DFT results

Formula  Space group  System  Functional  Remark  Result
iridium monosilicide  Pnma, #62  vacancy-assisted tungsten migration, at an Ir lattice site with a paired Ir vacancy, cell axes ordered b < a < c, rich limits bounded by the pure elements or by spontaneously forming vacancies, no competing compounds included  optB86b-vdW on r2SCAN geometries  the same calculation in r2SCAN missed its lab check; a lower path may be missing; diffusion in real samples may be far faster  E_a for diffusion, equilibrium c_v, Ir-rich 4.68 eV; E_a for diffusion, equilibrium c_v, Si-rich 3.38 eV
tantalum nitride  P-6m2, #187  vacancy-assisted platinum migration, substitutional on the N site, paired with a N vacancy, chemical potentials limited by the elemental phases or spontaneous vacancy formation, competing compounds neglected  r2SCAN  this method missed its lab check; an upper bound; diffusion in real samples may be far faster  E_a for diffusion, equilibrium c_v, Ta-rich 5.87 eV; E_a for diffusion, equilibrium c_v, N-rich 8.52 eV
iridium oxide  P42/mnm, #136  vacancy-assisted beryllium migration, substitutional on the Ir site, paired with an Ir vacancy, chemical potentials limited by the elemental phases or spontaneous vacancy formation, competing compounds neglected  optB86b-vdW on r2SCAN geometries  the same calculation in r2SCAN missed its lab check; a structure wasn't relaxed in its final electronic state; a lower path may be missing; diffusion in real samples may be far faster  E_a for diffusion, equilibrium c_v, Ir-rich 6.66 eV; E_a for diffusion, equilibrium c_v, O-rich 3.82 eV